Simulation summary

harmonic phonons in HSE06 (as a correction to r²SCAN's) gives Cu6Hg3Sb4S12 [R3] a ⟨F⟩_Cu (HSE06) of 52 N/m and a per-axis RMS thermal displacement of Cu atoms at 298 K from HSE06 of 0.141 Å.